Task: estimate the DFT-r2SCAN result for aragonite-type PrBO₃.
Answer: formation energy -3.3 eV atom⁻¹

Q: What does DFT-r2SCAN give for rhombohedral Zn₂Al₃Sb₃Se₂ in R3m, rhombohedral?
A: The me* is 0.17 mₑ.

Task: estimate the DFT-r2SCAN result for tetragonal ordered K₀.₅Li₀.₅TaO₃ in P4mm, tetragonal.
Answer: cell volume per atom 13 Å3/atom

Task: estimate the DFT-r2SCAN result for rhombohedral LiLa₂SbO₆ in R-3, rhombohedral.
Answer: net magnetization 0.0 μ_B/atom